Calculated properties

crystal, system, theory, result
gaseous HfEt(NMe2)3⁺, "doublet, rearranged, cation of: tris(dimethylamido)(ethyl)hafnium", ωB97X-D3(BJ), distance between the closest pair of hafnium and carbon atoms 2.196 Å; distance between the closest pair of hafnium and nitrogen atoms 2.001 Å
gaseous HfCp(OH)3, -, PBE0-D3(BJ), "minimum Hf-C distance from the central atom to a ligand 2.514 Å; r_max(Hf–C), central atom to ligand 2.521 Å; coordination bond length Hf-O, central atom to ligand 1.936 Å; central Hf atomic charge from intrinsic atomic orbitals 1.55 e; QTAIM charge on the central Hf 2.59 e"
gaseous Hf(MeCp)2Me(OMe)⁺, "doublet, cation of: methoxo(methyl)bis(methylcyclopentadienyl)hafnium", ωB97X-D3(BJ), shortest central atom–ligand distance d(Hf–C) 2.445 Å; longest center-to-ligand Hf–C distance 2.667 Å; Hf-O internuclear distance 1.914 Å; smallest C-Hf-MeCp angle 104 degrees; largest C-Hf-MeCp angle 105 degrees; θ_C-Hf-O 85 degrees
gaseous HfCpF⁺, "doublet, cation of: (cyclopentadienyl)fluorohafnium", ωB97X-D3(BJ), shortest central atom–ligand distance d(Hf–C) 2.368 Å; longest center-to-ligand Hf–C distance 2.483 Å; Hf-F internuclear distance 1.879 Å; Cnt–Hf–F angle (Cnt = cyclopentadienyl centroid) 123 degrees